Formula; System; Theory; Remark; Result
a-InGaZnO4; "O atom (bonded to 1 In and 2 Zn; to 1 In and 3 Zn without the defect; 2.12 Å from the defect) at an O vacancy (charge +2; the missing O was bonded to 2 In and 1 Zn; nearest metals In at 2.0 Å, In at 2.1 Å, Zn at 2.8 Å, Zn at 3.5 Å and Ga at 3.6 Å)"; HSE06 on r2SCAN geometries; "such values missed their lab check; a learned potential made the glass; includes a lasting rearrangement of the glass"; C_Q(¹⁷O) 5.31 MHz
Ru(0001) (clean surface); "reaction [C4H9S]* + SiH3(NiPr2) → NiPr2* + [C4H9S]SiH3 (SiH3(NiPr2) = (diisopropylamino)silane) at a full inhibitor layer of butanethiol (bound by BuSH → C4H9S* + ½ H2; 5.7 per nm²), less one molecule per cell,, at a gas pressure of 10 Pa, in a 1.57 nm² simulation cell"; transition-state theory on optB88-vdW//r2SCAN+rVV10; "not checked against measurements; from a constrained structure, not a true saddle; with estimated vibrations"; log10(k/s⁻¹) from the adsorbed state at 250 °C -23.2
α-cristobalite SiO2(101) with 4.9 single silanols per nm²; "reaction O-H* + Si2Cl6 → O-Si(SiCl3)Cl2* + HCl (first ligand exchange; SiCl3 = trichlorosilyl), 1.63 nm² cell"; transition-state theory on ωB97M-V//r2SCAN+rVV10; r2SCAN+rVV10 missed its lab check on barriers; "log₁₀ of the rate of crossing the barrier from the gas, per free site, in s⁻¹, at p = 1 Torr and T = 100 °C -2.7; log₁₀ of the rate of crossing the barrier from the gas, per free site, in s⁻¹, at p = 1 Torr and T = 200 °C -2.3; log₁₀ of the rate of crossing the barrier from the gas, per free site, in s⁻¹, at p = 1 Torr and T = 300 °C -2.0; log₁₀ of the rate of crossing the barrier from the gas, per free site, in s⁻¹, at p = 1 Torr and T = 400 °C -1.8; log10 of the surface reaction rate constant in s⁻¹, starting from the adsorbed state, at 100 °C 1.8; log10 of the surface reaction rate constant in s⁻¹, starting from the adsorbed state, at 200 °C 3.9"
Mo(111) surface reaction step N(CH3)2(s) + N2H4(s) → HN(CH3)2(s) + NH2NH(s), with (s) denoting an adsorbed surface species; -; r2SCAN+rVV10//rev-vdW-DF2; the same calculation in rev-vdW-DF2 missed its lab check; ETS − EIS, with the reactants adsorbed separately as the initial state 0.41 eV
baddeleyite-type HfO2; yttrium-on-hafnium substitution (YHf), Δμi = 0 for all elements, relative to the elemental phases; r2SCAN with HSE06 band edges; not checked against measurements; "defect formation energy E^f for a mid-gap Fermi level 0.84 eV; stable charge state q at midgap EF -1 e"